ZrSiO₄ (amorphous), reaction Zr-O + H2O → Zr-OH + H-O of one molecule with one Zr-O bond, one typical site: 2.23 Å bond, attacked Zr with 7 O neighbors, leaving O with 4 Zr neighbors, angles to the bond 97°, 109° and 140° by transition-state theory on r²SCAN+rVV10 (remark: not checked against measurements; a learned potential made the glass; other bonds change too; the search is unsure in glasses with a metal; rough, as the saddle's unstable mode wasn't resolved; the attacked bond doesn't fully break; no tunnelling or back reaction) -> lg r at 400 °C (reaction frequency r per bond in s⁻¹, gas uptake equilibrated at 1 bar) -3.4, lg r at 900 °C (reaction frequency r per bond in s⁻¹, gas uptake equilibrated at 1 bar) -0.1
HfO₂ (amorphous), reaction Hf-O + NH3 → Hf-NH2 + H-O of one molecule with one Hf-O bond, one typical bond, r = 2.25 Å, θ(Hf–O–Hf) = 106°/140° to it, nearest neighbors of attacked Hf: 6 O, of leaving O: 3 Hf by transition-state theory on r²SCAN+rVV10 (remark: not checked against measurements; a learned potential made the glass; other bonds change too; the search is unsure in glasses with a metal; the attacked bond doesn't fully break; no tunnelling or back reaction) -> lg r at 400 °C (reaction frequency r per bond in s⁻¹, gas uptake equilibrated at 1 bar) -14.0, lg r at 900 °C (reaction frequency r per bond in s⁻¹, gas uptake equilibrated at 1 bar) -6.2